[rev-vdW-DF2] FeNbS4 (space group No. 6): E_form = -0.85 eV per atom
[DFT (PBE)] ScGa5N6 (space group No. 8): calculated bandgap energy = 2.12 eV
[MACE-MPA-0 (machine-learned potential)] BaPbNb2O6 (space group No. 123): isotropic shear modulus μ (Hill approximation) = 56.62 GPa, modulus of elasticity (Hill average) = 152.6 GPa, elastic stiffness c11 = 285.7 GPa, elastic stiffness c12 = 110.2 GPa, elastic stiffness c13 = 114.4 GPa, elastic stiffness c33 = 257.8 GPa
[DFT (PBEsol)] clinoenstatite (magnesium metasilicate) (space group No. 14), -1.6% biaxial strain in the (010) plane: me* = 0.42 mₑ
[HSE06@PBE] w-BN (space group P63mc): calculated bandgap energy = 6.59 eV; vs measured: BN (phase not stated): band gap = 6.0 eV (indirect)
[DFT (PBEsol)] Cd5Se2Te3 (space group No. 119): a = 4.494 Å, unit-cell parameter c = 31.44 Å, theoretical density = 5.768 g/cc, average nearest-neighbor distance ⟨dNN⟩ = 2.719 Å
[MS2] Ga6AlP2As5 (space group No. 8): calculated minimum direct band gap = 1.218 eV
[DFT (PBE)] In2Al3As5 (space group C2): E_form = -0.39 eV per atom
[DFT (PBE)] Ga2PN (space group No. 160): D(E) averaged from about 0.2 eV below to about 0.2 eV above EF = 0.079 states/eV per atom
[DFT (PBEsol)] MoTe2, sheet, +1.2% biaxial strain in its plane: average nearest-neighbor distance ⟨dNN⟩ = 2.713 Å, thickness between the outermost atoms = 3.580 Å, minimum first-shell distance around Te = 2.713 Å, d_max from Te to its first coordination shell = 2.713 Å
[PET-OMat-S (machine-learned potential)] Sc4InAlN6 (space group No. 12): mean atomic volume = 11.3 Å³/atom
[rev-vdW-DF2] W3MoSe2Te6 (space group No. 6), -1.5% biaxial strain in the (001) plane: mean atomic volume = 24.2 Å³/atom
[DFT (PBE)] Mo2S3Te (space group No. 156) (remark: doubtful: it includes the strain energy of another functional's geometry): E_form = -0.65 eV per atom
[DFT (PBE)] MgAg3 (space group No. 221), on the lattice of MgPd3: elastic stiffness c44 = 75.64 GPa, VRH Poisson's ratio = 0.360, longitudinal wave velocity of the polycrystalline aggregate = 4.841 km s⁻¹, transverse sound velocity vt of the polycrystalline aggregate = 2.262 km s⁻¹, Debye characteristic temperature from elastic data = 301.8 K
[DFT (PBE)] Ta4VN5 (space group No. 187), +0.8% biaxial strain in the (0001) plane: D(E) averaged from about 0.2 eV below to about 0.2 eV above EF = 0.071 states/eV per atom
[DFT (PBEsol)] Mg2LuTaO6 (space group No. 123): lowest optical phonon frequency at Γ (imaginary shown as negative) = -324.2 1/cm